Simulation summary

Compound, Space group, System, Method, Remark, Result
ZrSi2, Cmcm, -, r²SCAN, not checked against measurements, "ħ²ω_p² (Drude, E ∥ a) 16.0 eV²; b-axis Drude plasma energy squared 7.01 eV²; c-axis Drude plasma energy squared 18.8 eV²"
monoclinic intermetallic AuAl, "P21/m, #11", -, r²SCAN, not checked against measurements, "(ħω_p,xx)² along a 26.5 eV²; yy component of the squared Drude plasma energy, along b 37.6 eV²; squared Drude plasma frequency in energy units, zz 64.1 eV²"
orthorhombic intermetallic Ni5Al3, "Cmmm, #65", cell chosen so that a < b, GGA-PBEsol, not checked against measurements, "ħ²ω_p² (Drude, E ∥ a) 19.7 eV²; b-axis Drude plasma energy squared 12.1 eV²; c-axis Drude plasma energy squared 18.2 eV²"
rhombohedral yttrium rhodium germanide Y2Rh3Ge, "R-3m, #166", -, r2SCAN + spin-orbit coupling, not checked against measurements, "ħ²ω_p² (Drude, E ∥ a) 11.9 eV²; c-axis Drude plasma energy squared 32.4 eV²"
Pd2Si, P-62m, -, r²SCAN, not checked against measurements, "ħ²ω_p² (Drude, E ∥ a) 17.7 eV²; c-axis Drude plasma energy squared 25.7 eV²"
tetragonal intermetallic Mg2Rh, "I4/mmm, #139", -, r²SCAN, not checked against measurements, "ħ²ω_p² (Drude, E ∥ a) 25.7 eV²; c-axis Drude plasma energy squared 41.4 eV²"
hexagonal close-packed Pb, -, -, r²SCAN, not checked against measurements; the lattice has imaginary phonons at 295 K in one or more functionals, "ħ²ω_p² (Drude, E ∥ a) 74.9 eV²; c-axis Drude plasma energy squared 85.0 eV²"
CsCl-type MgAu, -, -, r²SCAN, not checked against measurements, squared free-carrier (Drude) plasma energy 81.1 eV²
hexagonal intermetallic Al5W, "P6322, #182", -, r2SCAN + spin-orbit coupling, not checked against measurements, "ħ²ω_p² (Drude, E ∥ a) 17.7 eV²; c-axis Drude plasma energy squared 12.7 eV²"
LiPdIn2, Fm-3m, -, r2SCAN + spin-orbit coupling, not checked against measurements, squared free-carrier (Drude) plasma energy 48.0 eV²
fluorite-type AuIn2, -, -, r²SCAN, not checked against measurements, squared free-carrier (Drude) plasma energy 57.0 eV²
tetragonal yttrium ruthenium silicide YRu2Si2, "I4/mmm, #139", -, r2SCAN + spin-orbit coupling, not checked against measurements, "ħ²ω_p² (Drude, E ∥ a) 17.7 eV²; c-axis Drude plasma energy squared 29.8 eV²"
cubic intermetallic Li2RhAl, "F-43m, #216", -, RPBE, not checked against measurements, squared free-carrier (Drude) plasma energy 40.0 eV²
cubic intermetallic Al2Y, "Fd-3m, #227", -, RPBE, not checked against measurements, squared free-carrier (Drude) plasma energy 12.8 eV²
Pt2CuIn, P4/mmm, -, RPBE, not checked against measurements, "ħ²ω_p² (Drude, E ∥ a) 18.1 eV²; c-axis Drude plasma energy squared 33.0 eV²"
Mg2Cu, Fddd, with a the shortest axis and c the longest, RPBE, not checked against measurements, "ħ²ω_p² (Drude, E ∥ a) 39.7 eV²; b-axis Drude plasma energy squared 34.0 eV²; c-axis Drude plasma energy squared 28.7 eV²"